1. formation of CHOH* and O* from HCOOH* on the Ru(0001) slab with Cp preadsorbed at a surface density of 1.3 nm⁻², lateral cell area: 1.59 nm²: harmonic transition-state theory on rev-vdW-DF2 (remark: this method missed its lab check on clean surfaces' barriers) lg(k_fwd/s⁻¹) at 200 °C 4.0, lg(k_fwd/s⁻¹) at 300 °C 5.4, lg(k_fwd/s⁻¹) at 400 °C 6.5